DFT results

crystal; case; theory; remark; reverse activation barrier, E_a,rev [eV]
amorphous SiO2 with an OH coverage of 4.1 nm⁻²; etch step (*O)3Si(OH) + HF(g) → (*O)2SiF(OH) + *OH (HF breaking the Si-O back bond, with a neighbouring group of the surface as the proton's relay), Si site with initial Si–O bond lengths of 1.60, 1.63, 1.64 and 1.64 Å, cell area 1.45 nm²; rev-vdW-DF2//r²SCAN+rVV10; "r2SCAN+rVV10 missed its lab check on barriers; a higher saddle may lie on the way; a lower path may exist; one patch of a glass that a learned potential made; one site of one small amorphous model; the saddle covers only a later part of the step; the saddle covers only part of the step; the surface is metastable, as it has a lower form"; 1.52